compound & space group & case & method & CO adsorption energy (HSE06) [eV] \\
\hline
TiTaSbO6 & P-1 & (001) surface & the study of adsorption in HSE06 (starting from r2SCAN's structures) & -0.03 \\